Simulation summary

| Crystal | System | Method | Remark | Ground-state IAO charge of O [e] |
|---|---|---|---|---|
| HfO2/SiO2 on Si(110) | O atom (bonded to 2 Si at 1.64 to 1.67 Å and 1 Hf at 2.21 Å; 0.5 Å into the amorphous SiO2 from the SiO2/HfO2 interface nearest the channel's upper face) in a stack | hybrid DFT (HSE06) | one small model of the interface | -0.86 |
| m-HfO2(001) on a-SiO2 | O atom (bonded to 4 Hf at 2.13 to 2.26 Å; 3.3 Å from the defect's centre; 5.1 Å into the monoclinic HfO2 from the interface) at interstitial H (charge +1; 4.8 Å into the monoclinic HfO2 from the interface) in a stack | hybrid DFT (HSE06) | one small model of the interface | -0.81 |